Calculated properties

Calculations on AlGa4NP4 in P1 with HSE yield a volume of 18.1 Å3/atom.

Calculations on MnPt2Ag in P4/mmm with r²SCAN yield an a-axis lattice constant of 2.823 Å and a unit-cell parameter c of 7.761 Å.

As measured, AlSb (F-43m) has a band gap of 1.58 eV (zincblende, 300 K). Calculations on aluminium antimonide (AlSb) in F-43m with DSH yield a calculated widest gap in the density of states around E_F of 1.866 eV and a calculated E_gap (HOMO-LUMO) of 1.866 eV.

With r²SCAN, we obtain for the (010) facet of LaYPt2 in Amm2 (film 5.7 angstroms in thickness) a density of states N(E) averaged over approximately E_F ± 0.2 eV of 0.745 states/eV per atom.